Computed values

conversion of [Ag(C2H2N3)(H2O)] to [Ag(C2H2N3)2]⁻ in water by uptake of one C2H2N3⁻ anion and loss of H2O, ligand, in any protonation state: 1,2,4-triazole | ωB97M-V/SMD//B3LYP-D4 with no outer waters (remark: this method missed its lab check; the method's mean absolute error on like measurements is 9.3 log units) | log stability constant (log₁₀ K) at 25 °C: 9.5 | standard Gibbs free energy of reaction at 25 °C: -54.2 kJ mol⁻¹
reaction Ti(Cp)* + H* → Ti* + CpH* on Si/Ti-terminated Ti5Si3(0001) | r²SCAN+rVV10//rev-vdW-DF2 (remark: this method puts whole depositions too far uphill; run without spin, with rev-vdW-DF2's change with spin added; the program warned about an electronic state) | ΔE of reaction with adsorbates at infinite separation: 2.07 eV
bond scission of adsorbed IrO2 that gives IrO* and O* on iridium (100) | RPBE//rev-vdW-DF2 (remark: this method puts whole depositions too far uphill) | ΔE of reaction with adsorbates at infinite separation: -0.90 eV
alpha-SnO (P4/nmm), yttrium-yttrium pair (YSn–YSn), charge state 0 | r2SCAN meta-GGA | O Bader charge (one atom, 0.9 Å from the defect center): -1.42 e | Sn Bader charge (one atom, 1.8 Å from the defect center): 1.24 e | O Bader charge (one atom, 2.1 Å from the defect center): -1.34 e | O Bader charge (one atom, 3.1 Å from the defect center): -1.34 e | O Bader charge (one atom, 3.3 Å from the defect center): -1.34 e | O Bader charge (one atom, 3.4 Å from the defect center): -1.36 e
hafnon (HfSiO4), zinc substitutional on hafnium (ZnHf), N↑ − N↓ equivalent to 1 μB at q = -1 and 0 μB at q = -2 | HSE06 hybrid DFT (remark: one charge is never the lowest (negative U)) | total mass-weighted distortion ΔQ (-1/-2): 2.85 amu^½ Å | maximum atomic displacement between charge states -1 and -2: 0.19 Å
N on O's site with added H near the interface of amorphous Al2O3 on amorphous InGaZnO4, 6.6 Å into the amorphous InGaZnO4 from interface 2 | HSE06 hybrid DFT (remark: one site in one model; includes a wider rearrangement of the stack; an unsure charge correction; the passivant doesn't stay bonded at the defect; its depth differs with its charge; not checked against measurements) | energy change on passivation, atoms exchanged with H2 molecules, Fermi level at midgap of amorphous InGaZnO4 (negative if exothermic): -1.76 eV
CHF3 on bare wurtzite-structured ZnO(10-10), 0.75 intact molecules per nm² | HSE06-D3//r²SCAN+rVV10 (remark: not checked against measurements) | Ead (negative values indicate attraction to the surface): -0.47 eV
amorphous In2O3 containing an H_i defect, mean value over the sites | HSE06 (relaxed in HSE06) + transition-state theory with r²SCAN prefactors (remark: a learned potential made the glass; not checked against measurements; leaves out hops that are too fast for the theory, which lowers the mean) | base-10 logarithm of the transition-state-theory rate (per second) of the lowest-barrier proton migration step to another O, q = +1, 400 °C: 9.2
NH-decorated O vacancy near the interface of amorphous SiO2 on a β-Ga2O3(-201) substrate, distance into β-Ga2O3 from interface 1: 1.0 Å | TASK (remark: one site in one model; the passivant doesn't stay bonded at the defect; the same calculation in HSE06 missed its lab check) | thermodynamic transition level ε(+1/0) relative to the β-Ga2O3 VBM: 0.55 eV
zinc-blende Ge0.5Si0.5, vanadium substitutional on silicon | r²SCAN with HSE06 band edges (remark: a further charge may be stable; this method missed its lab check) | lowest stable net charge: -1 e
bare GaAs(110), etch step COF2(g) → COF (on 1 As) + F (on 1 Ga) (COF2 breaking its C-F bond), 1.35 nm² cell | r²SCAN+rVV10 (remark: charges from the smooth valence density) | combined Bader charge of the atoms originally in the gas phase, with the products still adsorbed: -1.09 e
a-In-Ti-O (In:Ti = 5:1) containing an H_i defect, EF at the CBM, referenced to ½H2 | HSE06 hybrid DFT (remark: a learned potential made the glass; not checked against measurements; single trapped electrons weren't searched, and may be lower in hybrids; some of its traps are shallow in r2SCAN, and may ionise in a larger cell) | σ(E_f) over sites, q = -1: 0.39 eV
thermal ALD of Cu on Cu(111) from Cu(acac)2, then (CH3)3CNH2, doses: 10 Pa for 2 s then 100 Pa for 10 s, with 5 s purges, acac: acetylacetonate | a mean-field microkinetic model on optB88-vdW//rev-vdW-DF2 (worse than guessing on published processes) (remark: this model missed its lab check; the precursor already loosens a ligand as it lands; the model has no sink for the precursor's carbon, so any that stays limits growth; no growth of Cu; that may be false, as this functional puts deposition too far uphill) | net Cu growth per cycle at 100 °C: 0.00 atoms/nm² | net Cu growth per cycle at 200 °C: 0.00 atoms/nm² | net Cu growth per cycle at 300 °C: 0.00 atoms/nm²
a-InGaZnO (In:Ga:Zn = 3:2:1), O atom (bonded to 1 In and 2 Ga; 2.65 Å from the defect) at interstitial H (charge +1; as a hydroxyl; nearest metals Ga at 2.2 Å, Ga at 2.4 Å, Zn at 2.5 Å, In at 3.0 Å and In at 3.0 Å) | r2SCAN meta-GGA (remark: such values missed their lab check; a learned potential made the glass) | ¹⁷O C_Q: 6.28 MHz | EFG asymmetry parameter η: 0.21
bare (100) surface of TiN, ordered monolayer of the alcohol C12H26O (R-OH → RO* + ½ H2, R = dodecyl), coverage 4.48 molecules nm⁻², 2 per surface cell | rev-vdW-DF2 (remark: this kind of calculation missed its lab check) | SAM thickness (uncoated surface's top atom to molecules' top atom, H atoms excluded): 13.8 Å
BiSbTe3 (P2/m), interstitial Pd, an ordered alloy | r²SCAN+rVV10 | palladium Bader net charge at a total defect charge of 0: -0.27 e
aqueous cleavage of the Al-O bond of [Al(OH)3-OSi(OH)3]⁻ (a cluster model of a silicate of Al) by H2O2 (keeping its O-O bond), plus 3 explicit H2O, etchant conc. 1 M, route beginning with attachment of the incoming group to the metal | ωB97M-V/C-PCM//B3LYP-D4 (remark: this method missed its lab check; includes the metal's uptake of water; the metal may hold too few waters; forms with a further bridge, which can be much lower, were left out) | relative Gibbs energy of TS1 (Al-O bond forming and H transfer, 25 °C, separated reactants taken as zero): 51.5 kJ mol⁻¹
HfO2 on InGaZn4O7 (both amorphous), Zn atom (bonded to 4 O at 1.88 to 2.02 Å; 5.0 Å from the defect's centre; 6.9 Å into the amorphous InGaZn4O7 from the other interface) at N on O's site with added H (charge +6; 4.0 Å into the amorphous InGaZn4O7 from the interface) in a stack | HSE06 ΔSCF (remark: atoms' shifts narrowly missed their lab check; one small model of the interface; includes a wider rearrangement of the stack; an unsure alignment; atoms move off their sites) | ΔBE(Zn 2p) vs. the interior mean of defect-free amorphous InGaZn4O7: 0.03 eV
amorphous In-Ga-Zn oxide (In:Ga:Zn = 2:1:3), O atom (bonded to 4 In; 3.93 Å from the defect) at an O vacancy with one H 2.6 Å away (charge -1; as H on metal; the missing O was bonded to 3 In and 1 Zn; the metals nearest to the vacant site are In at 1.8 Å, Zn at 2.3 Å, In at 2.3 Å, In at 2.6 Å and Zn at 2.8 Å) | HSE06 on r²SCAN geometries (remark: such values missed their lab check; a learned potential made the glass; it may ionize in a larger cell; metals trap two of the electrons, and in HSE06 such forms are almost never as stable as charge +1) | ¹⁷O C_Q: -2.52 MHz
C diffusion along the coincidence interface of Mo(110) with bcc Ta(110), heterointerface cell of 9:8 surface cells at 19.5°, Ta lattice strained to fit by 1.1% and 1.1% | DFT (PBEsol) (remark: the same calculation in r2SCAN missed its lab check; an idealized interface; metastable, as the host can rebuild around the defect; the defect probably lies lower away from the interface; an atom of the conductor has entered the other material) | interstitial carbon energy relative to the most stable carbon state there: 0.00 eV
iridium interstitial in amorphous Y2O3, charge state 0, averaged over the lowest-energy site in each cell | r2SCAN meta-GGA (remark: not checked against measurements; a learned potential made the glass) | heat of solution relative to bulk Ir: 2.67 eV | solution energy referenced to the isolated Ir atom: -4.43 eV
SiH2Cl2 adsorbed on Si-terminated Mo3Si(110) precovered with 3.7 N(CH3)2 per nm², 1.35 nm² cell | rev-vdW-DF2 (remark: this method missed its lab check on clean surfaces; the layer rearranges into a higher form than its reference, and a lower one may exist; an adsorbed state may be short-lived; the search may have missed a lower arrangement of the layer) | change in E_ads with respect to the pristine surface (positive = less strongly bound): 0.36 eV
Sb migration along the Σ5 (310)[001] symmetric tilt grain boundary in fcc Rh | r2SCAN meta-GGA (remark: this method missed its lab check; may depend on the cell's width) | activation energy for migration of the Sb interstitial or interstitialcy along [001]: 0.49 eV
Be and Sn co-doped wurtzite AlN (25% and 25% of cation sites, respectively), stress-free, single Al24Be12Sn12N48 special quasirandom structure, lowest-barrier path found without constraints for polarization reversal in 48 formula units | HSE06 on r²SCAN+rVV10 geometries | calculated Eg (at the transition state): 2.73 eV
pristine Co(0001), surface Co atom (bonded to 9 Co, and to W of the adsorbate; 0.2 Å below the adsorbate-free surface's top heavy atom) beside reacted WCl6 (split into Cl4W (on Co) and 2 × Cl (on Co)), 1.19 nm⁻² coverage | r²SCAN+rVV10 (remark: other products may be lower) | Co-Co bond length (min): 2.27 Å | longest Co–Co bond: 2.52 Å | length of the Co-W bond to the adsorbed species: 2.19 Å
otherwise H-covered Si(001)-2×1, reaction SiF4(g) → SiF3* + F* (dissociative adsorption) at neighbouring atoms of two dimers in one row (bare Si and bare Si), 2.36 nm² cell | rev-vdW-DF2//r²SCAN+rVV10 (remark: not checked against measurements) | E_ads before reaction (negative = bound): -0.22 eV | reaction energy ΔE, separated reactants → product: -2.11 eV
SnSiSSe in SnS-type monolayer form, Si and S up, Sn and Se down, uniform P reversal with clamped lattice, s the all-atom path length | r²SCAN+rVV10 (remark: not checked against measurements) | polar cation displacement in the armchair direction at s = 0.29 Å: 0.56 Å | polar cation displacement in the armchair direction at s = 0.61 Å: 0.34 Å | polar cation displacement in the armchair direction at s = 0.91 Å: 0.21 Å | polar cation displacement in the armchair direction at s = 1.22 Å: 0.22 Å | polar cation displacement in the armchair direction at s = 1.58 Å: 0.09 Å | polar cation displacement in the armchair direction at s = 1.94 Å: -0.15 Å
ordered Hf0.5Zr0.5O2 (Pc), magnesium-vacancy pair (MgHf–VO), polar orthorhombic phase, Hf and Zr in alternate (001) planes, charge -1, spin 1/2, on the O site with 2 Hf and 1 Zr at a mean 2.11 Å, about C1 symmetry, nucleus: O with 2 Hf at 2.09 to 2.33 Å and 2 Zr at 2.16 to 2.23 Å, 2.23 Å from the atom with the most spin | PBEsol on HSE06 geometries | isotropic hyperfine interaction with the oxygen-17 nucleus: -10.7 MHz | axial component of the ¹⁷O hyperfine tensor, (A∥ − A_iso)/2: -3.85 MHz | ¹⁷O quadrupolar coupling constant CQ: -1.05 MHz | Voronoi spin population of the atom: 0.066 electrons
W(110), with half a layer of O in threefold hollows (2×1), surface W atom (bonded to O and 10 W, and to Cl of the adsorbate; 1.2 Å below the adsorbate-free surface's top heavy atom; one of 3 alike) beside reacted HfCl4 (split into Cl3Hf (on O and W) and Cl (on W)), coverage 0.88 per nm² | r²SCAN ΔSCF on r²SCAN+rVV10 geometries (remark: its lab check passed, but had no case like this; other products may be lower) | W 4f7/2 BE (vs. EF, one-point calibration to experiment): 31.61 eV | W 4f7/2 relative binding energy (substrate line set to zero): 0.22 eV | W 4f7/2 XPS shift due to initial-state effects, measured from the substrate's own peak: 0.39 eV | final-state (screening) contribution to the W 4f7/2 binding energy shift from the substrate line: -0.17 eV
dissociation of adsorbed (CH3)2NNH2 into adsorbed CH3N(CH2)NH2 and H on PF3-precovered Ru(0001) (2.9 PF3 per nm²), A = 1.02 nm² | harmonic transition-state theory on r²SCAN+rVV10//rev-vdW-DF2 (remark: the same calculation in rev-vdW-DF2 missed its lab check on clean surfaces' barriers; any barrier to entering the layer is left out; may be too fast, as any rise to the separated fragments isn't counted) | log10 of the reactive sticking coefficient at 300 °C, neglecting site blocking by the layer: 0.0
β-Si3N4(0001) with NH2 and NH coverages of 6.0 and 6.0 nm⁻², band of the antisymmetric Hf-N stretch of NH2 bonded to Hf (2 modes per cell) at the reacting site before the step N-H* + N-Hf(NH2)3* → (N)2Hf(NH2)2* + NH3 (earlier: HfCl4 binds at N-H and loses Cl as HCl, then NH3 replaces the grafted group's Cl with NH2, releasing HCl (three times)), simulation cell of 1.5 nm² | rev-vdW-DF2 (remark: not checked against measurements; less sure, as it couples to atoms that were held) | integrated IR absorption intensity per cell, polarised along the surface normal: 1.0 km/mol
amorphous HfO2 between TiN(001) electrodes, N on O's site (2.4 Å into the amorphous HfO2 from the electrode's outer plane; nearest its centre are N at 0.0 Å, Hf at 2.0 Å and Hf at 2.0 Å) in a stack | PBEsol on r²SCAN geometries (remark: atoms' shifts narrowly missed their lab check; one small model of the interface; the stack has a lower, rebuilt form; includes a wider rearrangement of the stack) | defect-induced Hf 4f XPS binding energy shift in the initial-state approximation for the one atom of the lower-valued of 2 types located 2.0 Å from the center of the defect: -1.04 eV | initial-state Hf 4f core-electron binding energy shift (ΔCEBE) induced by the defect on one atom lying 2.0 Å from its centre, the higher in value of 2 classes at that radius: -0.29 eV | defect-induced initial-state Hf 4f core-level shift for one atom 2.2 Å from the defect center: 0.36 eV | defect-induced initial-state Ti 2p core-level shift for one atom 2.4 Å from the defect center: -0.07 eV | defect-induced initial-state O 1s core-level shift for one atom 2.8 Å from the defect center: 0.05 eV | defect-induced initial-state O 1s core-level shift for one atom 2.9 Å from the defect center: 0.19 eV